Br6NiRa (space group R-3m, no. 166) was studied in LDA (VWN), where its density of states within about 0.2 eV of the Fermi level equals 0.467 states/eV per atom.
Within LDA, L12 HfPt3 (space group Pm-3m, no. 221) is found to have a density of states within about 0.2 eV of the Fermi level of 0.074 states/eV per atom.
Within MS2, nickel monogermanide (space group P6_3/mmc, no. 194) (cell parameters taken from NiSn) is found to have a density of states within about 0.2 eV of the Fermi level of 0.560 states/eV per atom, a mean Fermi velocity of 6.599 10⁵ m/s and a largest spin moment on one atom of 0.000 μB.
N5Nb3TaTi (space group P3m1, no. 156) was studied in r²SCAN, where its density of states within about 0.2 eV of the Fermi level equals 0.281 states/eV per atom.
CrIr3 (space group Pm-3m, no. 221) (uniaxial strain ∥ [111]: +3%, transverse dimensions constant) was studied in optB86b-vdW, where its density of states within about 0.2 eV of the Fermi level equals 0.771 states/eV per atom, its mean Fermi velocity equals 5.324 10⁵ m/s, its spin polarisation near the Fermi level equals 41.84 %, its largest spin moment on one atom equals 1.756 μB, its energy relative to the unstrained cell equals 24.51 meV/atom and its uniaxial stress, positive in tension equals 18.37 GPa.
Au2Pt (space group C2/m, no. 12) was studied in r2SCAN+SOC, where its density of states within about 0.2 eV of the Fermi level equals 0.491 states/eV per atom.
Within PBEsol+SOC, AuHf2Pd (space group Fm-3m, no. 225) is found to have a density of states within about 0.2 eV of the Fermi level of 1.011 states/eV per atom.
Within SG4, Ga2MnV (space group F-43m, no. 216) is found to have a density of states within about 0.2 eV of the Fermi level of 0.177 states/eV per atom and a mean Fermi velocity of 2.196 10⁵ m/s.
Within optB88-vdW, AlAs3GaIn2N (space group Pmm2, no. 25) is found to have a density of states within about 0.2 eV of the Fermi level of 0.060 states/eV per atom.
Within HSE06, La2Sc (space group I4/mmm, no. 139) is found to have a density of states within about 0.2 eV of the Fermi level of 1.059 states/eV per atom.
Within LDA, AlB2-type ScZn2 (biaxial ε_∥ = -1%, (0001) plane) is found to have a density of states within about 0.2 eV of the Fermi level of 0.714 states/eV per atom, a mean Fermi velocity of 4.566 10⁵ m/s, an energy relative to the unstrained cell of 2.261 meV/atom and a mean in-plane stress, positive in tension of -2.584 GPa.
Within MS-PBEl, C5Nb2Si2Zr (space group P3m1, no. 156) is found to have a density of states within about 0.2 eV of the Fermi level of 0.331 states/eV per atom.
Heusler Co2MnSb (space group Fm-3m, no. 225) was studied in HSE06, where its density of states within about 0.2 eV of the Fermi level equals 0.202 states/eV per atom, its spin polarisation near the Fermi level equals 44.10 % and its largest spin moment on one atom equals 3.870 μB.
ZrTaSn (space group P4/nmm) was studied in HSE06, where its density of states within about 0.2 eV of the Fermi level equals 0.387 states/eV per atom.
MoZrCrRu (space group P4mm) was studied in r²SCAN, where its density of states within about 0.2 eV of the Fermi level equals 0.456 states/eV per atom and its mean Fermi velocity equals 3.511 10⁵ m/s.
RuTa2 (space group I4/mmm, no. 139) was studied in WC, where its density of states within about 0.2 eV of the Fermi level equals 0.868 states/eV per atom and its mean Fermi velocity equals 3.950 10⁵ m/s.